{"formula": "Cu impurity at the Σ9 (221)[1-10] symmetric tilt grain boundary in face-centered cubic Al", "case": "one solute atom per 0.96 nm²", "xc": "DFT-PBEsol", "remark": "the same calculation in r2SCAN missed its lab check", "segregation energy from a substitutional site in bulk Al (negative if bound) (most stable site) [eV]": -0.40}